formula, symmetry, system, observed, method, remark, result
CaCoMnGe2, I-4m2, "(100) surface, 3.9 Å film", -, DFT-LDA, -, WF 3.95 eV
VMoIr6, P-6m2, "neutral Vac_Ir (site 2 of 2), 24-atom simulation cell", -, r2SCAN meta-GGA, -, N(E) within ~0.4 eV of E_F 0.550 states/eV per atom
C15 TiCo2, -, -, -, revTPSS, -, magnetic moment per atom 0.47 μB per atom
Au3In2Sb, Cmcm, "(0 1 0) slab, film thickness 11.1 Å", -, r2SCAN meta-GGA, -, WF 4.28 eV
RbMgIrCl6, P312, "(11-20) surface, 12.5 Å film", -, HSE06 hybrid DFT, -, calculated VBM–CBM gap 2.50 eV
wurtzite AlN, P63mc, "Bi substituting for Al, 1 in 36", "undoped AlN (adamantine, P63mc): band gap = 6.2 eV (300 K)", HSE06 hybrid DFT, -, calculated largest spacing between adjacent energy levels near the Fermi level 3.127 eV; calculated energy gap between occupied and unoccupied states 3.127 eV
MoSn2O6, P42/mnm, "(0 0 1) slab, film thickness 19.4 Å", -, HSE06 hybrid DFT, doubtful, calculated VBM–CBM gap 0.61 eV
VWCr2, P4/mmm, "Hf_W, 1 in every 8 substituted", -, r²SCAN+SOC, "doubtful: the average over energy may be far from the value at the Fermi level itself, and can even change the other way", N(E) within ~0.4 eV of E_F 0.686 states/eV per atom
ScAlO3 perovskite, Pnma, "Ta substituting for Al, 1 in 8", -, HSE06 hybrid DFT, -, cell parameter a 5.263 Å; cell parameter along the b axis 7.246 Å; lattice parameter c 4.997 Å; avg. dopant–NN distance (6 neighbors) 2.057 Å; relative variation of the volume per atom 3.016 %
Nb2CuAl3, P63/mmc, -, -, DFT-LDA, doubtful: it includes the strain energy of another functional's geometry, formation energy -0.41 eV atom⁻¹
ordered Mg0.75Zn0.25O, Imm2, "(1 0 0) slab, film thickness 8.7 Å", -, r²SCAN+D3(BJ), -, calculated minimum direct energy gap 2.896 eV
Y2HoCs3Se6, C2/m, -, -, DFT (PBEsol), -, density ρ 5.387 g cm⁻³; average nearest-neighbor distance 3.030 Å; cell parameter a 7.254 Å; cell parameter along the b axis 12.56 Å; lattice parameter c 8.568 Å; β (conventional cell) 106.4 °